Computed values

1. NbGaAl4 [P6322], spin-orbit: if heavy: anisotropic Eliashberg theory in r2SCAN superconducting temperature by anisotropic Eliashberg theory in r2SCAN, with any correction for spin-orbit coupling 18.0 K
2. PaCoGe [P63mc]: r2SCAN bulk modulus 147 GPa
3. TiFe2BeSi2 [C2/m]: r2SCAN with spin-orbit coupling band gap by r2SCAN with spin-orbit coupling 0.00 eV
4. Lu2TeS2 [Immm]: r2SCAN+rVV10 density 6.49 g/cm³, energy above competing phases 10 meV/atom, cohesive energy 5.63 eV/atom
5. Fe8OsAl6Si9 [P-1], temperature: 300: Boltzmann equation in r2SCAN mean width of the phonons, as a share of their frequency, in r2SCAN at 300 K 0.8 %, share of the lattice thermal conductivity that is tunnelling between modes at 300 K by the Boltzmann equation in r2SCAN 8.04 %
6. Ba2Ta5Nb10O32 [R3]: r2SCAN magnetic moment 0.02 μB/atom
7. MgHfF6 [Fm-3m]: r2SCAN electronic permittivity by r2SCAN 1.93
8. Bi2O2Te [I4/mmm]: r2SCAN lowest optical vibration at Γ 19 cm⁻¹, highest vibration at Γ, without the longitudinal shift 392 cm⁻¹
9. SrLaNiO4 [I4mm]: r2SCANh density 6.44 g/cm³, energy above competing phases 16 meV/atom
10. CdCrTe2 [I-42d]: r2SCAN formation energy -0.35 eV/atom
11. La2Zn3Ga6 [P-62m]: r2SCAN formation energy -0.49 eV/atom
12. ordered Ga0.2Al0.8N [R3m]: r2SCAN shear modulus 127 GPa, Young's modulus 317 GPa
13. Zn3BeSe4 [P-43m]: a fit to the RPA's screening (on r2SCAN's bands) inverse range of the screening 1.24 Å⁻¹
14. Zn3Ge2 [R-3c]: r2SCAN volume 17.6 Å³/atom
15. MgSn2O5 [Cmc21]: HSE06 magnetic moment 0.00 μB/atom
16. LiYMgMoN4 [Pc]: r2SCAN shear modulus 30.4 GPa, Young's modulus 81.8 GPa
17. La4Mg2N4S [P-3m1]: r2SCAN+rVV10 width of the clear window above the lowest plasmon 0.63 eV, width of the hyperbolic range of photon energy 0.51 eV, chroma C* 20, lightness L* 38, redness a* -8, yellowness b* -18
18. Li2WO4 [C2/m]: r2SCANh magnetic moment 0.00 μB/atom
19. ordered Rb1.5K0.5LiFeF6 [R3m]: r2SCAN, Reuss's bound at 300 K Reuss bulk modulus at 300 K by r2SCAN 38.7 GPa
20. NaCaBr3Cl2 [Pnma]: r2SCAN electronic permittivity 3.97, lowest optical vibration at Γ 18 cm⁻¹, highest vibration at Γ, with the longitudinal shift 272 cm⁻¹
21. (OF2)(SF6) [Cm]: r2SCAN+rVV10 formation energy -1.37 eV/atom
22. ordered Ba0.25Sr0.75SbSe2F [P1]: at 0 K, r2SCAN+rVV10 largest clamped Pockels coefficient r 30.47 pm/V, largest clamped n³r 849.7 pm/V, clamped n³r over the permittivity along the field in the best direction 52.96 pm/V
23. ReN3 [Pmmn]: r2SCAN, with independent particles film's extinction coefficient k at 193 nm 1.84, film's refractive index n at 193 nm 2.22
24. CaNiH3 [Pm-3m], (2 1 1) facet, non-spin-polarized: r2SCAN work function 3.05 eV